Simulation summary

HSE06 ΔSCF on r²SCAN geometries run on monoclinic HfO2 [P21/c], Ba on Hf's site next to a vacancy of O, charge -2, on the O site with 3 Hf at 2.04 to 2.14 Å, atom: Ba with 8 O at 2.39 to 3.37 Å, part of the defect (remark: such values missed their lab check, which had only other elements) finished: core-level Ba 3d binding-energy shift (relative to Ba on Hf's site at charge -2) = 0.01 eV